Simulation summary

Calculations on the gas-phase dissociative ionization e⁻ + SiMe2(NH2)2 → SiMe2(NH2)⁺ + NH2 + 2 e⁻ with CCSD(T)//ωB97X-D3(BJ) (remark: not checked against measurements) yield a reaction threshold energy from thermochemistry at 0 K of 10.40 eV.
Calculations on electron-impact ion-pair formation from gas-phase GaH2(PH3) producing GaH2⁻ and PH3⁺ with PBE0-D3(BJ)//ωB97X-D3(BJ) (remark: not checked against measurements) yield a reaction threshold energy from thermochemistry at 0 K of 9.15 eV.